* low-density a-InGaZnO₄ model with ρ = 5.53 g·cm⁻³, O atom (bonded to 3 In and 1 Zn; 3.53 Å from the defect) at an O vacancy holding two H (charge 0; as two H on metals; the missing O was bonded to 4 In; nearest metals In at 2.1 Å, In at 2.3 Å, In at 2.3 Å, In at 2.5 Å and Zn at 3.5 Å): HSE06 on r2SCAN geometries (remark: such values missed their lab check; a learned potential made the glass; the structure isn't a minimum in HSE06) ¹⁷O NMR quadrupolar coupling parameter C_Q 2.73 MHz